Simulation summary

With DFT (r2SCAN), we obtain for Sc2(TeO3)3 (Pnma) a number of electrons in occupied 3d states per Sc atom of 1.1, a VBM-referenced center of mass of the occupied Sc 3d partial DOS of -3.33 eV, a number of electrons in occupied 5s states per Te atom of 1.4, a VBM-referenced center of mass of the occupied Te 5s partial DOS of -8.06 eV, a number of electrons in occupied 5p states per Te atom of 1.8 and a VBM-referenced center of mass of the occupied Te 5p partial DOS of -4.48 eV.